Pt3Hg2Pb [P6/mmm] | HSE06, intrinsic part, bands filled at 300 K | spin Hall conductivity in HSE06 237 ħ/e S/cm | spin Hall conductivity in HSE06 with the spin along its own flow 240 ħ/e S/cm
Rh3ZnAl2 [P4/mmm] | HSE06, intrinsic part, bands filled at 300 K | spin Hall conductivity in HSE06 164 ħ/e S/cm | spin Hall conductivity in HSE06 with the spin along its own flow 24 ħ/e S/cm
Li2Pd2H [P4/mmm] | HSE06, intrinsic part, bands filled at 300 K | spin Hall conductivity in HSE06 69 ħ/e S/cm | spin Hall conductivity in HSE06 with the spin along its own flow 39 ħ/e S/cm
Pt3Hg2Zn [P4/mmm] | HSE06, intrinsic part, bands filled at 300 K | spin Hall conductivity in HSE06 520 ħ/e S/cm | spin Hall conductivity in HSE06 with the spin along its own flow 0 ħ/e S/cm
YPbH2 [P6_3/mmc] | HSE06, intrinsic part, bands filled at 300 K | spin Hall conductivity in HSE06 13 ħ/e S/cm | spin Hall conductivity in HSE06 with the spin along its own flow 242 ħ/e S/cm
ThSiI [P-3m1] | HSE06, intrinsic part, bands filled at 300 K | spin Hall conductivity in HSE06 -90 ħ/e S/cm | spin Hall conductivity in HSE06 with the spin along its own flow 75 ħ/e S/cm